{"formula": "InGaZnO4", "sg": "P2/m", "case": "Pt on Ga's site, Ga and Zn ordered in rows, charge 0, spin 1/2, about Cs symmetry, nucleus: Ga with 5 O at 1.88 to 2.14 Å, 5.46 Å from the atom with the most spin", "xc": "PBEsol on HSE06 geometries", "⁶⁹Ga quadrupole coupling constant [MHz]": 6.07, "spin density integrated over the atom's Voronoi cell [electrons]": 0.002}
{"formula": "monoclinic Ga2O3", "case": "Cu_Ga, charge 0, spin 1, on the Ga site with 6 O at a mean 2.00 Å, about Cs symmetry, nucleus: Ga with 6 O at 1.94 to 2.08 Å, 3.04 Å from the atom with the most spin, mean of 2 alike", "xc": "DFT-HSE06", "⁶⁹Ga quadrupole coupling constant [MHz]": 11.0, "nuclear quadrupole coupling asymmetry η": 0.16, "spin density integrated over the atom's Voronoi cell [electrons]": -0.001, "site-projected net spin of s character (PAW sphere) [electrons]": -0.002, "l = 1 component of the spin population in the atom's PAW sphere [electrons]": -0.001, "d contribution to the site's PAW-sphere spin magnetisation [electrons]": 0.001}
{"formula": "wurtzite GaN", "sg": "P63mc", "case": "F_N, charge +1, spin 1/2, about Cs symmetry, nucleus: Ga with 3 N at 1.95 Å, with the most spin", "xc": "PBEsol on HSE06 geometries", "remark": "this charge is never the stable one", "⁶⁹Ga quadrupole coupling constant [MHz]": 38.4, "spin density integrated over the atom's Voronoi cell [electrons]": 0.297}